First-principles data

According to harmonic transition-state theory on rev-vdW-DF2, the reaction Al(C2H5)(MeCp)* → Al(MeCp)* + C2H5* on Al-terminated D023-ZrAl3(110) (remark: this method missed its lab check on barriers) has a log10 k_fwd (s⁻¹) at 200 °C of 11.7, a log10 k_fwd (s⁻¹) at 300 °C of 11.9, a log10 k_fwd (s⁻¹) at 400 °C of 12.0 and a log₁₀(k_−1/s⁻¹), reverse step, per site with θ = 1 for each reacting adsorbate, T = 300 °C of 10.3.